Calculated properties

crystal  case  method  remark  Gibbs energy change under standard-state conditions at 25 °C [kJ mol⁻¹]
aqueous conversion of [In(C10H12N2O8)(H2O)2]⁻ (dodecahedral, singlet, ligand bound by 2 amine N and 4 carboxyl O) to [In(C10H12N2O8)]⁻ (octahedral, singlet, ligand bound by 2 amine N and 4 carboxyl O)  balanced by liquid water; ligand, in any protonation state: ethylenediaminetetraacetate  LC-ωPBE-D3(BJ)/SMD//B3LYP-D4 with no outer waters  not checked against measurements  -18.8
the aqueous conversion of [Cu(C2H3N3)(H2O)2]⁺ (T-shaped, singlet, ligand bound by 1 ring N, protonated at ring N) to [Cu(C2H3N3)(H2O)]⁺ (linear, singlet, ligand bound by 1 ring N, protonated at ring N)  balanced by liquid water; ligand, in any protonation state: 1,2,3-triazole  LC-ωPBE-D3(BJ)/SMD//B3LYP-D4 with no outer waters  not checked against measurements  -4.0
aqueous conversion of [Zn(HO2)(H2O)5]⁺ (octahedral, singlet, ligand bound by 1 O, protonated at O) to [Zn(HO2)(H2O)4]⁺ (trigonal bipyramidal, singlet, ligand bound by 1 O, protonated at O)  balanced by liquid water; ligand, in any protonation state: peroxide  PBE0-D3(BJ)/SMD//B3LYP-D4 with no outer waters  not checked against measurements  -3.1
the aqueous conversion of [Ru(C3H2O4)2(H2O)2]⁻ (octahedral, doublet, ligand bound by 4 carboxyl O) to [Ru(C3H2O4)(C3H3O4)(OH)(H2O)2]⁻ (octahedral, doublet, ligand bound by 3 carboxyl O, protonated at carboxyl O)  balanced by liquid water; ligand, in any protonation state: malonate  PBE0-D3(BJ)/SMD//B3LYP-D4 with no outer waters  not checked against measurements  24.8
aqueous conversion of [NbO(C2O4)(OH)(H2O)2] (distorted octahedral, singlet, ligand bound by 2 carboxyl O) to [NbO(C2O4)(OH)(H2O)3] (pentagonal bipyramidal, singlet, ligand bound by 2 carboxyl O)  balanced by liquid water; ligand, in any protonation state: oxalate  PBE0-D3(BJ)/SMD//B3LYP-D4 with no outer waters  not checked against measurements  12.0
the aqueous conversion of [Hf(C10H12N2O8)(H2O)2] (dodecahedral, singlet, ligand bound by 2 amine N and 4 carboxyl O) to [Hf(C10H12N2O8)(H2O)] (pentagonal bipyramidal, singlet, ligand bound by 2 amine N and 4 carboxyl O)  balanced by liquid water; ligand, in any protonation state: ethylenediaminetetraacetate  LC-ωPBE-D3(BJ)/SMD//B3LYP-D4 with no outer waters  not checked against measurements  13.0
aqueous conversion of [WO2(C6H5O7)(OH)]²⁻ (distorted octahedral, singlet, ligand bound by 1 alcohol O and 2 carboxyl O, protonated at carboxyl O) to [WO2(C6H5O7)(OH)(H2O)]²⁻ (octahedral, singlet, ligand bound by 1 alcohol O and 1 carboxyl O, protonated at carboxyl O)  balanced by liquid water; ligand, in any protonation state: citrate  ωB97M-V/SMD//B3LYP-D4 with no outer waters  not checked against measurements  28.9
aqueous conversion of [In(C7H6N2)(OH)(H2O)4]²⁺ (octahedral, singlet, ligand bound by 1 ring N, protonated at ring N) to [In(C7H6N2)(OH)(H2O)5]²⁺ (pentagonal bipyramidal, singlet, ligand bound by 1 ring N, protonated at ring N)  balanced by liquid water; ligand, in any protonation state: benzimidazole  ωB97M-V/SMD//B3LYP-D4 with no outer waters  not checked against measurements  15.9